Simulation summary

the gas-phase dissociation MgCpH → MgCp + H by r2SCAN-D4//ωB97X-D3(BJ) (remark: not checked against measurements) → BDE(0 K) 2.90 eV
reaction PH2(SiH3)(g) → PH(SiH3)(g) + H(g) by PBE0-D3(BJ)//ωB97X-D3(BJ) (remark: not checked against measurements) → BDE(0 K) 3.33 eV
reaction C2H5I(g) → CH2ICH2(g) + H(g), parent molecule: iodoethane by PBE0-D3(BJ)//ωB97X-D3(BJ) (remark: not checked against measurements) → BDE(0 K) 3.92 eV
loss of C2H4 from AgCl(C2H4) to give AgCl in the gas phase by PBE0-D3(BJ)//ωB97X-D3(BJ) (remark: not checked against measurements) → BDE(0 K) 1.17 eV